compound & space group & case & functional & result \\
\hline
monoclinic Cu2MgSiSSe3 & Cm & (010) surface plane, t_film = 7.9 Å & hybrid DFT (HSE06) & electron affinity (EA) 3.60 eV \\
tetragonal RhIr2Cr & I-4m2 & - & DFT (PBEsol) & formation energy -0.14 eV atom⁻¹ \\
tetragonal SnIr2Sc3 & P4/mmm & neutral antisite tin on the iridium sublattice, simulation box of 24 atoms & DFT (r2SCAN) & density of states N(E) averaged over approximately E_F ± 0.4 eV 0.409 states/eV per atom \\
marcasite-type ruthenium dinitride & - & hydrogen substituting for nitrogen, sublattice concentration 1/16 & DFT (r2SCAN) & a-axis lattice constant 4.071 Å; unit cell dimension b 4.888 Å; length of lattice vector c 2.713 Å; average distance from the impurity site to its closest neighbour 1.082 Å; atomic volume change ΔΩ/Ω_0 0.233 % \\